Computed values

Crystal & Space group & System & Functional & Remark & Result & measured \\
\hline
Mg2PtZn & Fm-3m & - & WC & - & volume 16.1 Å³ per atom & - \\
Rh3Cd & P63/mmc & - & DFT (PBEsol) & - & resistivity at 300 K 30.0 μΩ cm & - \\
rhombohedral YTaC$_{2}$ & R-3m & - & r2SCAN meta-GGA & - & energy of formation -0.70 eV per atom & - \\
cubic Li$_{3}$Zn & Fm-3m & - & r2SCAN meta-GGA & - & density 2.190 g/cm³; mean distance to the nearest neighbour 2.769 Å; lattice constant a 6.394 Å; mean distance from the Zn site to its 8 nearest neighbours 2.769 Å & - \\
OsN2 & Pnnm & - & HSE06 hybrid DFT & - & volume 8.9 Å³ per atom & - \\
GeSi3C4 & P-4m2 & +3% uniaxial strain along [001], other dimensions held & PET-OMat-S (machine-learned potential) & - & energy relative to the unstrained cell 10.71 meV/atom; uniaxial stress, positive in tension 10.41 GPa & - \\
rhombohedral Al$_{2}$B$_{3}$N$_{5}$ & R3m & at 20 GPa & GW (G₀W₀@PBEsol) & - & theoretical band gap 3.87 eV & - \\
rhombohedral strontium fluorosilicate & R-3 & - & DFT (PBEsol) & without LO-TO splitting & top optical phonon 696 cm⁻¹ & - \\
Rh2NiIn4 & I4/mmm & - & r2SCAN meta-GGA & - & density of states within about 0.2 eV of the Fermi level 0.503 states/eV per atom & - \\
Ba2CdC3N6 & C2/m & - & PET-OMAD-S (machine-learned potential) & doubtful: the cell and its end members may not have kept one structure & energy of mixing from CdCN2 and BaCN2 in the R-3m structure 17.73 meV/atom & - \\
Mg6GeO8 & Fm-3m & - & PET-OMat-S (machine-learned potential) & without LO-TO splitting & top optical phonon 581 cm⁻¹ & - \\
tetragonal tripotassium vanadate & I-42m & (001) plane strained biaxially by -2% & r2SCAN meta-GGA & - & static permittivity 5.4 & - \\
tetragonal Zn$_{2}$SnSiAs$_{4}$ & I-42m & at 1.5 GPa & DFT (PBEsol) & - & lowest optical phonon at the zone centre (negative if imaginary) 60.68 cm⁻¹ & - \\
trigonal MgBe$_{5}$S$_{2}$Te$_{4}$ & P3m1 & -3% uniaxial strain parallel to [0001] & r2SCAN+SOC & - & volume 21.0 Å³ per atom & - \\
orthorhombic Li$_{2}$HgGeS$_{2}$Te$_{2}$ & Fmm2 & - & HSE06 hybrid DFT & - & theoretical smallest direct gap 1.061 eV & - \\
orthorhombic-I zirconium dioxide & Pbca & - & DFT (PBEsol) & - & theoretical band gap 3.74 eV & ZrO2 (phase not stated): band gap = 5.8 eV (indirect) \\